tetragonal ScZrCu₂ [P4/mmm] by r2SCAN meta-GGA → abs(C_Q) for Zr 10.3 MHz, frequency of the uppermost Zr NQR line 3.10 MHz, main component V_zz of the EFG tensor at Cu 0.58 ×10²¹ V/m², copper electric field gradient (EFG) asymmetry parameter 0.00, abs(C_Q) for Cu 3.08 MHz, frequency of the uppermost Cu NQR line 1.54 MHz
VCr8 [I4/mmm] by r2SCAN meta-GGA → slope of ln(magnetic moment) vs. ln(volume) 1.69, bulk modulus −V(∂P/∂V) 117 GPa
orthorhombic MnCl₂·H₂O [Pnma] by r2SCAN+U+rVV10 → first-order pressure coefficient of the electronic gap -75.7 meV/GPa, theoretical hydrostatic deformation potential of the gap (dE_g/dlnV) 1.96 eV, theoretical dE_g^dir/d ln V 1.83 eV, slope of ln(magnetic moment) vs. ln(volume) 0.01, bulk modulus −V(∂P/∂V) 25.9 GPa
rhombohedral Pd₃AuTe₆ [R3] by r2SCAN+rVV10 → real part ε_1 of the complex permittivity for 633 nm light -6.3, ε_2 at 633 nm 21
monoclinic ScInCrCl₆ [C2] by r2SCAN+U+rVV10 shifted to the HSE06 gap → long-wavelength index of refraction 1.86, optical permittivity ε_opt 3.44, real refractive index (589 nm) 1.91, optical anisotropy Δn in the long-wavelength limit 0.041, 589 nm birefringence 0.049, constringence 21
Ca4Mg3Cu2 [C2/m] by r2SCAN meta-GGA → interband ε_2 at 0.5 eV 110, interband ε_2 at 0.75 eV 47, interband ε_2 at 1 eV 21, interband ε_2 at 1.25 eV 15, interband ε_2 at 1.5 eV 10, interband ε_2 at 2 eV 6.2
MgGa2Al6 [C2/m] by r2SCAN meta-GGA → Ga 4s contribution to N(E_F) in states per eV per Ga atom 0.10, Ga 4p contribution to N(E_F) in states per eV per Ga atom 0.27, Al 3p contribution to N(E_F) in states per eV per Al atom 0.24
monoclinic Mg₂NiZn₂ [C2/c] by r2SCAN meta-GGA → modulus of rigidity (G) 29.1 GPa, Young modulus 77.1 GPa, Poisson ratio (ν) 0.32, density ρ 5.01 g cm⁻³, bulk modulus −V(∂P/∂V) 72.1 GPa, universal elastic anisotropy (A_U) 1.3